DFT results

ordered Ta0.5Nb0.5CoSi (P-4m2), (001) plane strained biaxially by +1.5% by r²SCAN+rVV10 => E_strained − E_unstrained 8.092 meV per atom, average of the two in-plane principal stresses (tension taken as positive) 5.875 GPa
ordered Cd0.6Zn0.4Se0.6S0.2Te0.2 (Cm), +2% uniaxial strain parallel to [010] by DFT (r2SCAN) => E_strained − E_unstrained 1.758 meV per atom, tension-positive uniaxial stress 1.053 GPa
HgTe (F-43m), uniaxial [111] strain of +2%, laterally clamped by HSEsol => E_strained − E_unstrained 3.081 meV per atom, tension-positive uniaxial stress 1.509 GPa
AlAgS2 (P3m1), shear strain of +2.25% between the [0001] and [11-20] directions by MACE-MPA-0 (machine-learned potential) => E_strained − E_unstrained 0.569 meV per atom, shear stress σs 0.413 GPa
ordered Cd0.25Zn0.75Se0.5Te0.5 (Pm), (010) plane strained biaxially by -3.6% by Stillinger-Weber (force field) => E_strained − E_unstrained 25.16 meV per atom, average of the two in-plane principal stresses (tension taken as positive) -4.282 GPa
cuprite Cu2O, +0.75% uniaxial strain parallel to [111] by DFT (PBEsol) => E_strained − E_unstrained 0.026 meV per atom, tension-positive uniaxial stress 0.086 GPa
ordered MgSnSe1.5Te0.5 (Cm), (100)-plane biaxial strain: -3%, cell clamped out of plane by DFT (PBEsol) => E_strained − E_unstrained 17.49 meV per atom, average of the two in-plane principal stresses (tension taken as positive) -4.047 GPa
Rb2AgRhH6 (P-3m1), -4.5% biaxial strain in the (0001) plane by optB88-vdW => E_strained − E_unstrained 11.31 meV per atom, average of the two in-plane principal stresses (tension taken as positive) -2.749 GPa
wurtzite InN, shear strain of +1.5% between the [1-100] and [0001] directions by vdW-DF3-opt1 => E_strained − E_unstrained 0.500 meV per atom, shear stress σs 0.689 GPa
PdCoNb4Ti6 (I4/mmm), (110) plane strained biaxially by +1.5% by MACE-MPA-0 (machine-learned potential) => E_strained − E_unstrained 1.494 meV per atom, average of the two in-plane principal stresses (tension taken as positive) 0.993 GPa
SiO2 (Ibam), (010)-plane biaxial strain: -3.6%, cell clamped out of plane by DFT (PBEsol) => E_strained − E_unstrained 9.701 meV per atom, average of the two in-plane principal stresses (tension taken as positive) -3.479 GPa
Mg2Zn2STe3 (Pmm2), +3% uniaxial strain along [100] by OFR2 => E_strained − E_unstrained 4.112 meV per atom, tension-positive uniaxial stress 1.444 GPa
Ga3AuCa2 (Cm), -0.8% uniaxial strain parallel to [001] by MACE-MPA-0 (machine-learned potential) => E_strained − E_unstrained 0.264 meV per atom, tension-positive uniaxial stress -0.491 GPa
Si3Ge2Sn (P3m1), -0.8% uniaxial strain parallel to [0001] by DFT (r2SCAN) => E_strained − E_unstrained 0.754 meV per atom, tension-positive uniaxial stress -1.264 GPa
BAl4As4Sb (I-4m2), shear strain of +1.5% between the [100] and [001] directions by r²SCAN+SOC => E_strained − E_unstrained 0.852 meV per atom, shear stress σs 0.820 GPa
ZrPtGe (F-43m), -4.5% biaxial strain in the (001) plane, other dimensions held by DFT (PBEsol) => E_strained − E_unstrained 98.79 meV per atom, average of the two in-plane principal stresses (tension taken as positive) -19.88 GPa
SnCdO3 (P21/m), -2.25% uniaxial strain parallel to [010] by r²SCAN+D3(BJ) => E_strained − E_unstrained 4.447 meV per atom, tension-positive uniaxial stress -4.318 GPa
ordered Mg0.5Zn0.5Hf0.25Zr1.75 (I4mm), +1% uniaxial strain parallel to [001] by MACE-MPA-0 (machine-learned potential) => E_strained − E_unstrained 0.185 meV per atom, tension-positive uniaxial stress 0.284 GPa
ordered Si0.5Ge0.5O2 (P1), (100) plane strained biaxially by -0.5% by MACE-MPA-0 (machine-learned potential) => E_strained − E_unstrained 0.188 meV per atom, average of the two in-plane principal stresses (tension taken as positive) -0.427 GPa
ordered Zn0.5Cd0.5SnP1.5As0.5 (P1), (001) plane strained biaxially by +1% by DFT (r2SCAN) => E_strained − E_unstrained 1.412 meV per atom, average of the two in-plane principal stresses (tension taken as positive) 0.904 GPa
HfBi2CaO6 (R3), (0001)-plane biaxial strain: -3.6%, cell clamped out of plane by DFT (PBEsol) (remark: doubtful: two programs disagree under PBEsol) => E_strained − E_unstrained 39.35 meV per atom
ordered In0.5Ga0.5As0.5P0.5 (P-4m2), +0.75% uniaxial strain parallel to [001] by DFT (PBEsol) => E_strained − E_unstrained 0.288 meV per atom, tension-positive uniaxial stress 0.518 GPa
Al5C3N (P63mc), (0001)-plane biaxial strain: +2%, cell clamped out of plane by DFT (PBEsol) => E_strained − E_unstrained 12.15 meV per atom, average of the two in-plane principal stresses (tension taken as positive) 8.212 GPa
ordered GaP0.4As0.4Sb0.2 (R3m), (10-10)-plane biaxial strain: +1%, cell clamped out of plane by PET-OMAD-S (machine-learned potential) => E_strained − E_unstrained 2.177 meV per atom, average of the two in-plane principal stresses (tension taken as positive) 1.511 GPa
HgCuAgGeSe4 (I-4), (100)-plane biaxial strain: +1%, cell clamped out of plane by PET-MAD-S 1.6+D3(BJ) (machine-learned potential) => E_strained − E_unstrained 1.756 meV per atom, average of the two in-plane principal stresses (tension taken as positive) 1.120 GPa
anatase TiO2 (I41/amd), +0.8% uniaxial strain along [001] by DFT (r2SCAN) => E_strained − E_unstrained 0.270 meV per atom, tension-positive uniaxial stress 0.946 GPa
gamma-PbCsI3 (Pnma), (001) plane strained biaxially by +0.5% by DFT (r2SCAN) => E_strained − E_unstrained 0.161 meV per atom, average of the two in-plane principal stresses (tension taken as positive) 0.108 GPa
ordered In0.25Ga0.75Te0.75Se0.25 (P3m1), (0001)-plane biaxial strain: +1.5%, cell clamped out of plane by rVV10 => E_strained − E_unstrained 3.282 meV per atom, average of the two in-plane principal stresses (tension taken as positive) 1.103 GPa
ordered Ga0.125Al0.875N (Cmmm), (001) plane strained biaxially by +2% by DFT (r2SCAN) => E_strained − E_unstrained 13.95 meV per atom, average of the two in-plane principal stresses (tension taken as positive) 13.13 GPa
face-centered cubic Au, +0.75% uniaxial strain parallel to [111] by EAM (force field) => E_strained − E_unstrained 0.365 meV per atom, tension-positive uniaxial stress 0.920 GPa
SrMgSe2 (R-3m), +1% biaxial strain in the (0001) plane by PET-OMat-S (machine-learned potential) => E_strained − E_unstrained 1.467 meV per atom, average of the two in-plane principal stresses (tension taken as positive) 0.902 GPa
alpha-SnS (Pnma), +1% uniaxial strain parallel to [001] by DFT (r2SCAN) => E_strained − E_unstrained 0.130 meV per atom, tension-positive uniaxial stress 0.148 GPa